Computed values

- H3PO4-assisted aqueous reaction of H2O with the ring cluster Si(NH2)2NH(SiH2NH) (a model of silicon nitride) that breaks the Si–N bond of Si(NH2)2-NH, 3 further explicit waters, etchant at 1 mol/L, associative path: ωB97M-V/SMD//B3LYP-D4 (remark: this method missed its lab check; ωB97M-V's Si-N barriers are far below those from measured etch rates) gas-phase electronic energy term in the Gibbs free energy barrier ΔG‡ at 25 °C 18.9 kJ mol⁻¹, implicit solvation term in ΔG‡ (25 °C) -19.2 kJ mol⁻¹, ΔZPE term of the free-energy barrier ΔG‡ at 25 °C 4.8 kJ mol⁻¹, thermal enthalpy contribution to ΔG‡ at 25 °C -3.6 kJ mol⁻¹, entropic contribution (−TΔS‡) to the Gibbs free energy of activation at 25 °C 8.3 kJ mol⁻¹
- the gas-phase protolysis SiCl2F2 + HF → SiClF3 + HCl: transition-state theory with Eckart tunneling on r²SCAN-D4//ωB97X-D3(BJ) (remark: the same calculation in ωB97M-V missed its lab check on rates) decadic logarithm of the reaction rate constant in cm³ per molecule per second at 100 °C in the high-pressure limit -25.3, decadic logarithm of the reaction rate constant in cm³ per molecule per second at 200 °C in the high-pressure limit -22.7, decadic logarithm of the reaction rate constant in cm³ per molecule per second at 300 °C in the high-pressure limit -21.0, decadic logarithm of the reaction rate constant in cm³ per molecule per second at 400 °C in the high-pressure limit -19.8
- bare RuAl(110), ordered monolayer of the alcohol C8H18O (R-OH → RO* + ½ H2, R = octyl), 5.32 molecules per nm², 2 per cell: r²SCAN+rVV10 on rev-vdW-DF2 geometries (remark: not checked against measurements; r2SCAN+rVV10's magnetism here may be an artefact) average reaction energy per adsorbate (uncoated surface and gas as reference, negative = favourable) -1.67 eV, φ (uncoated substrate) 4.81 eV
- a single Al adatom on Al(111) with Ir in a quarter of its top layer: r²SCAN+rVV10 (remark: not checked against measurements; a lower route may have been missed; a lower site may have been missed; the adatom is metastable, as it's lower once it enters or rearranges the surface; the added element's arrangement is assumed) activation energy for adatom exchange with a surface atom 0.105 eV
- an O vacancy with added 2 H near the interface of amorphous Hf0.5Zr0.5O2 on amorphous SiO2, 1.2 Å into the amorphous Hf0.5Zr0.5O2 from interface 1: DFT (r2SCAN) (remark: one site in one model; the passivant doesn't stay bonded at the defect; a nearby site is lower; a lower state of another sort isn't counted; its depth differs with its charge; the same calculation in HSE06 missed its lab check) ε(+4/+2) − E_VBM, a-Hf0.5Zr0.5O2 1.72 eV
- protonolysis reaction Si(CH3)4(g) + CH3OH(g) → Si(CH3)3(OCH3)(g) + CH4(g): ωB97X-D3(BJ) activation entropy ΔS‡ at 298 K and 1 bar for the singlet pathway from isolated reactants -145.2 J/(mol K), zero-point vibrational energy contribution to the enthalpy of activation from separated reactants along the singlet path -3.6 kJ mol⁻¹
- gas-phase dissociative ionization e⁻ + MgCp(vinyl) → Mg(vinyl)⁺ + Cp + 2 e⁻: B2GP-PLYP-D3(BJ)//ωB97X-D3(BJ) (remark: not checked against measurements) 0 K thermochemical limit for the reaction 10.33 eV
- β-ZrF4(100) with one added ZrF4 unit, ligand transfer F* + SnCl4 → Cl* + SnFCl3, which hands Cl to the added Zr atom (originally bonded to 6 F), 1.54 nm² cell: r²SCAN+rVV10 r(Cl–Zr) for the newly formed bond, product 2.33 Å
- gas-phase ligand exchange between Nb(C2H5)F4 and Zn(C2H5)2 to form Nb(C2H5)2F3 and Zn(C2H5)F: PW6B95-D3(BJ)//ωB97X-D3(BJ) (remark: not checked against measurements) Δ_rH(298 K) 39.1 kJ mol⁻¹
- Si4O5N2 layer on the (001) surface of silicon, Si atom (bonded to 3 O at 1.59 to 1.63 Å and 1 N at 1.72 Å; 3.0 Å from the defect's centre; 0.9 Å into the amorphous Si4O5N2 from the interface) at an N vacancy (charge 0; spin moment 1 μB; 3.0 Å into the amorphous Si4O5N2 from the interface) in a stack: r²SCAN ΔSCF on HSE06 geometries (remark: atoms' shifts narrowly missed their lab check; one small model of the interface; the mean of any spin-split line; atoms move off their sites; the frozen core made Si's shifts 12% too large in test molecules; includes this model's interface dipole) silicon 2p core-electron binding energy relative to its average inside the Si with the defect absent 3.24 eV
- a single Pb adatom on Mo(110): transition-state theory on PBEsol with r²SCAN+rVV10's prefactor (remark: the same calculation in r2SCAN+rVV10 missed its lab check on barriers) per-path rate constant for hopping in the lowest-barrier direction at 25 °C 9.5e+06 s⁻¹, per-path rate constant for hopping in the lowest-barrier direction at 100 °C 1e+08 s⁻¹, per-path rate constant for hopping in the lowest-barrier direction at 250 °C 1.5e+09 s⁻¹, per-path rate constant for hopping in the lowest-barrier direction at 400 °C 6.7e+09 s⁻¹
- Na2Si2O5 in non-crystalline form, reaction Na-O + H2 → Na-H + H-O of one molecule with one Na-O bond, at one 2.41 Å bond picked for a low transition state, with the attacked Na bonded to 4 O, and the leaving O to 1 Si and 4 Na at angles of 76°, 89°, 112° and 137° to the bond: transition-state theory on r²SCAN+rVV10 (remark: not checked against measurements; a learned potential made the glass; other bonds change too; may be several orders of magnitude too high; the search is unsure in glasses with a metal; no tunnelling or back reaction) base-10 logarithm of the per-bond reaction rate in s⁻¹ under equilibrium with the gas phase (p = 1 bar, T = 25 °C) -18.8
- tetragonal dititanium nitride in #136, bound He–vacancy pair, with the vacancy on the N site,, He next to 4 Ti: r²SCAN+rVV10 on rescaled r²SCAN geometries (remark: not checked against measurements) E_b of interstitial He to the vacancy (no ZPE, E_b > 0 for attraction) 0.40 eV, trapping energy of interstitial helium at the vacancy (positive if trapping is favourable, including r2SCAN zero-point energy) 0.39 eV
- second reaction intermediate (IM2) in the aqueous-phase Zr–O scission of the ZrO2 model cluster Zr(OH)3-OZr(OH)3 by H3PO4, 4 further explicit waters, etchant at 1 mol/L, a path on which the metal first binds the new group; at this point: with the bond whole and a new group other than water on the metal: B3LYP-D4/C-PCM interatomic distance r(Zr-O) for the bond to the departing group 2.379 Å
- tetragonal germanium(IV) oxide, substitutional Cd impurity at the Ge site, charge 0, spin 1, about D2h symmetry, nucleus: Ge with 6 O at 1.84 to 1.91 Å, 3.48 Å from the atom with the most spin, mean of 4 alike: r²SCAN on HSE06 geometries (remark: the isotropic part lacks core polarization) isotropic component of the germanium-73 hyperfine tensor 2.41 MHz, ⁷³Ge anisotropic hf coupling A_aniso (A∥ = A_iso + 2A_aniso) -0.14 MHz
- Hf0.5Zr0.5O2/SiO2 on Si(001), Si atom (bonded to 1 H at 1.59 Å and 3 Si at 2.33 to 2.34 Å; bonded to the added H; 7.0 Å into the Si from the Si/SiO2 interface at the channel's upper face) at interstitial H (charge +1; 7.8 Å into the Si from the Si/SiO2 interface at the channel's lower face) in a stack: hybrid DFT (HSE06) (remark: one small model of the interface) IAO atomic charge of silicon in the electronic ground state 0.22 e
- monoclinic hafnium(IV) oxide, complex of a substitutional Si impurity at the Hf site and a vacancy on the O sublattice, on the O site with 3 Hf neighbours at a mean 2.08 Å, net spin 0 μB at charge 0 and 1 μB at charge -1: hybrid DFT (HSE06) (remark: one vibration describes it poorly; such values missed their lab check) mean number of phonons emitted (Huang–Rhys factor) on relaxing in charge state 0 from the charge -1 geometry 22, energy of the effective phonon mode at charge 0, 1D configuration coordinate for the 0/-1 transition 48 meV, energy of the effective phonon mode at charge -1, 1D configuration coordinate for the 0/-1 transition 25 meV
- near-interface Si_C defect in SiO2/4H-SiC(11-20), 2.0 Å into the 4H-SiC from interface 1, at a site bonded to 4 Si: hybrid DFT (HSE06) (remark: one site in one model; one charge is only metastable; includes a wider rearrangement of the stack; this method missed its lab check) ε(-1/-2) − E_VBM, a-SiO2 5.85 eV, energy from the -1/-2 transition level up to the amorphous SiO2 CBM 1.62 eV
- cubic diindium trioxide, complex of a substitutional Hf impurity at the In site and a substitutional Zn impurity at the In site, charge +1, spin 1/2, on the In site with 6 O at a mean 2.19 Å and the In site with 6 O at a mean 2.19 Å, about C1 symmetry, nucleus: O with 1 Zn at 2.08 Å and 3 In at 2.24 to 2.43 Å, with the most spin: PBEsol on HSE06 geometries (remark: a lower, rearranged state exists) a_iso(¹⁷O) -25.3 MHz, ¹⁷O dipolar hyperfine coupling T (A∥ = a_iso + 2T) -51.8 MHz, nuclear quadrupole coupling constant of ¹⁷O -6.25 MHz, spin density integrated over the atom's Voronoi cell 0.343 electrons
- InGaZnO4 in non-crystalline form, reaction In-O + H2 → In-H + H-O of one molecule with one In-O bond, at one 2.2 Å bond picked for a low transition state, with the attacked In bonded to 5 O, and the leaving O to 2 Zn and 2 In at angles of 103°, 104° and 105° to the bond: PBE0-D3(BJ) on r²SCAN+rVV10 geometries (remark: the same calculation in r2SCAN+rVV10 missed its lab check on reaction energies; a learned potential made the glass; other bonds change too; the search is unsure in glasses with a metal; reducing the cations instead may be far more favourable; includes a lasting rearrangement of the glass) ΔE_r with respect to the isolated gas molecule and the empty glass host (exothermic if < 0) -0.14 eV
- Ga-site Mg near the a-SiO2/a-InGaZnO4 interface, 2.7 Å into the amorphous InGaZnO4 from interface 1: hybrid DFT (HSE06) (remark: one site in one model; shallow levels aren't counted) equilibrium charge state for E_F = E_VBM of a-InGaZnO4 1 e, q(E_F = E_CBM), a-InGaZnO4 -1 e
- α-cristobalite SiO2(101) surface with 4.9 single silanol groups per nm², O atom (in C8H24GeO2SbSi2; bonded to C and Ge; accepting an H bond from O; one of 2 alike) of the adsorbed product of the step O-Ge(OMe)3* + Sb(SiMe3)3 → O-Ge(OMe)2(Sb(SiMe3)2)* + SiMe3(OMe) (earlier: Ge(OMe)4 binds at O-H and loses OMe as MeOH), coverage 0.61 per nm²: r²SCAN ΔSCF on r²SCAN+rVV10 geometries (remark: its lab check passed, but had no case like this; the product may have lower forms) initial-state O 1s chemical shift referenced to the substrate signal 0.36 eV
- In-Ga-Zn oxide (amorphous, 3:2:1 metal atomic ratio), Ga atom (bonded to 5 O at 1.84 to 2.35 Å), defect-free, quenched sample 4: DFT (r2SCAN) (remark: such values missed their lab check; a learned potential made the glass) nuclear quadrupole coupling constant C_Q of ⁷¹Ga 23.0 MHz, quadrupolar asymmetry parameter η_Q 0.12
- protonolysis reaction HfH3Cl(g) + H2(g) → HfH4(g) + HCl(g): collision-limit rate theory on CCSD(T)//ωB97X-D3(BJ) (remark: the same calculation in ωB97M-V missed its lab check on rates; no saddle was found, and the real rate may be far lower) upper bound on log10(k_∞/cm³ molecule⁻¹ s⁻¹) at 100 °C -39.2, upper bound on log10(k_∞/cm³ molecule⁻¹ s⁻¹) at 200 °C -32.8, upper bound on log10(k_∞/cm³ molecule⁻¹ s⁻¹) at 300 °C -28.6, upper bound on log10(k_∞/cm³ molecule⁻¹ s⁻¹) at 400 °C -25.7